Computed values

When an O atom (bonded to 1 In, 1 Ga and 1 Zn at 1.79 to 2.13 Å) in a-InGaZnO (In:Ga:Zn = 2:1:3) (defect-free, quenched sample 3) is calculated with r²SCAN with semicore states (remark: such values missed their lab check; a learned potential made the glass), the quadrupole coupling C_Q of ¹⁷O is 4.66 MHz.
We ran LAK on r²SCAN geometries on an O atom (bonded to 3 In at 2.04 to 2.13 Å) in a-InGaZnO (In:Ga:Zn = 4:1:1) (defect-free, quenched sample 7) (remark: such values missed their lab check; a learned potential made the glass) and found that its quadrupole coupling C_Q of ¹⁷O is 4.57 MHz.